| Crystal | Symmetry | System | Method | Remark | Surface energy [J/m²] |
|---|---|---|---|---|---|
| Si₂BAs(102) slab | I4̄2d, tetragonal | - | r2SCAN+rVV10 | - | 1.84 |
| AuSeO3 | P-1 | (010) surface | r2SCAN+rVV10 | - | 0.24 |
| ZrMnIr(110) slab | Imma, orthorhombic | - | DFT (r2SCAN) | - | 2.29 |
| Ag₃Te₂S(130) slab | Cmcm, orthorhombic | - | r2SCAN+rVV10 | - | 0.35 |
| BiZrO4 | P-1 | (010) surface | r2SCAN+rVV10 | - | 0.99 |
| K₃Pd₂O₄(110) slab | Cmcm, orthorhombic | - | DFT (r2SCAN) | - | 0.42 |
| ZnTiNb₂O₈(111) slab | P2, monoclinic | - | DFT (r2SCAN) | - | 1.11 |
| TlIn₂GaSe₄(011) slab | I222, orthorhombic | - | r2SCAN+rVV10 | may be polar | 0.57 |
| Ag₂SbSe₃(013) slab | Pnma, orthorhombic | - | r2SCAN+rVV10 | - | 0.51 |
| Hg₄SeS₃(120) slab | Pmn2₁, orthorhombic | - | r2SCAN+rVV10 | perhaps lowered by a distortion | 0.28 |
| Ba₃SiO₅ (tribarium silicate) | I4/mcm, tetragonal | (100) facet | DFT (r2SCAN) | - | 0.78 |
| Ag₂MgSiSeS₃(010) slab | Cm, monoclinic | - | DFT (r2SCAN) | - | 0.52 |
| NaGd₄S₅(130) slab | I4/m, tetragonal | - | DFT (r2SCAN) | - | 0.64 |
| CuInGeSe₄(121) slab | I4̄, tetragonal | - | DFT (r2SCAN) | perhaps lowered by a distortion | 0.46 |
| Zr₂Ni(001) slab | I4/mmm, tetragonal | - | DFT (r2SCAN) | - | 1.69 |
| Ba₂UN₃(112) slab | Cmme, orthorhombic | - | DFT (r2SCAN) | - | 0.51 |